First-principles data

Task: estimate the PET-OMat-S (machine-learned potential) result for ordered LaSe0.75S0.25 [Pm-3m, cubic].
Answer: bulk modulus B 67 GPa

Q: What does GGA-PBEsol give for Rh4Ti3HfSi4 [Pm, monoclinic]?
A: The bulk modulus B is 203 GPa.

Q: What does PET-OMat-S (machine-learned potential) give for ZnTa2O6 [C2/m]?
A: The bulk modulus B is 113 GPa.

Task: estimate the GGA-PBEsol result for ordered Cs1.5K0.5In3 [I-4m2, tetragonal].
Answer: bulk modulus B 18 GPa

Task: estimate the HSE result for ZrGe3O8 [P2].
Answer: bulk modulus B 237 GPa

Q: What does PET-OMat-S+D3(BJ) (machine-learned potential) give for CaSrSCl2 [P2/m, monoclinic]?
A: The bulk modulus B is 25 GPa.

Q: What does GGA-PBEsol give for IrZr6Sb2 [P-62m, hexagonal]?
A: The bulk modulus B is 130 GPa.

Task: estimate the MACE-MPA-0 (machine-learned potential) result for Cu16RuCo [C2/m, monoclinic].
Answer: bulk modulus B 139 GPa

Task: estimate the PET-MAD-S 1.6 (machine-learned potential) result for Al2B6P2Sb5As [Cm, monoclinic].
Answer: bulk modulus B 90 GPa

Task: estimate the GGA-PBEsol result for Ca8Y [I4/mmm].
Answer: bulk modulus B 20 GPa

Task: estimate the HSE result for Zr4MoHfN6 [Pm, monoclinic].
Answer: bulk modulus B 279 GPa

Task: estimate the MACE-MPA-0 (machine-learned potential) result for FeMn3B2C2 [Pm, monoclinic] (remark: doubtful: it relaxed to a cell whose proportions differ from the given one's by over 8%).
Answer: bulk modulus B 223 GPa

Task: estimate the PET-OMat-S (machine-learned potential) result for Zn3CuAg2 [Cmmm, orthorhombic].
Answer: bulk modulus B 92 GPa

Task: estimate the EAM (force field) result for Cu3Ag7 [P4mm, tetragonal].
Answer: bulk modulus B 112 GPa

Q: What does r²SCAN give for AlV8Ge2 [C2/m, monoclinic]?
A: The bulk modulus B is 184 GPa.

Task: estimate the PET-OMat-S (machine-learned potential) result for ordered AlP0.6Sb0.4 [Imm2, orthorhombic].
Answer: bulk modulus B 65 GPa

Q: What does HSE06+D3(BJ) give for ordered In0.625Ga0.375Se [Pm, monoclinic]?
A: The bulk modulus B is 34 GPa.

Q: What does HSE give for ZnLaSn [I4/mmm]?
A: The bulk modulus B is 58 GPa.

Q: What does PET-OMAD-S (machine-learned potential) give for GaPd6CaSr [Cm, monoclinic]?
A: The bulk modulus B is 106 GPa.

Task: estimate the SevenNet-0 (machine-learned potential) result for Ba3TaTi2O9 [P-3m1].
Answer: bulk modulus B 146 GPa

Q: What does HSE03 give for InNiRh2B [P4/mmm, tetragonal]?
A: The bulk modulus B is 206 GPa.

Task: estimate the PET-OMAD-S (machine-learned potential) result for Al8GaIn3As12 [Cm, monoclinic].
Answer: bulk modulus B 63 GPa

Task: estimate the PET-OMat-S (machine-learned potential) result for La4Cu4AsP3 [Imm2].
Answer: bulk modulus B 92 GPa

Q: What does PET-OMat-S (machine-learned potential) give for V8Ti3ZrN4 [I4mm, tetragonal]?
A: The bulk modulus B is 195 GPa.

Task: estimate the PET-OMat-S (machine-learned potential) result for Bi3Ga3Zr10 [P-62m, hexagonal].
Answer: bulk modulus B 102 GPa

Task: estimate the GFN1-xTB (tight binding) result for Ga6InP7 [R3, rhombohedral].
Answer: bulk modulus B 71 GPa

Q: What does PET-OMat-S (machine-learned potential) give for Al6Ir5CoTa4 [I-42m, tetragonal]?
A: The bulk modulus B is 191 GPa.

Task: estimate the PET-OMAD-S (machine-learned potential) result for Pb2CN2Br2 [C2/m, monoclinic].
Answer: bulk modulus B 33 GPa

Q: What does PET-MAD-S 1.6 (machine-learned potential) give for ordered Hf0.125Zr0.875Si [Cm, monoclinic]?
A: The bulk modulus B is 130 GPa.

Q: What does PET-OMat-S (machine-learned potential) give for FeAlCa6O2 [Fm-3m, cubic]?
A: The bulk modulus B is 46 GPa.

Task: estimate the GGA-PBEsol result for Mg2GeO4 [Pbam, orthorhombic].
Answer: bulk modulus B 165 GPa
In the lab, Mg2GeO4 (phase not stated) shows a bulk modulus of 179 GPa.

Q: What does PET-OMat-S (machine-learned potential) give for Sn4Pt2Mn [R-3m, rhombohedral]?
A: The bulk modulus B is 79 GPa.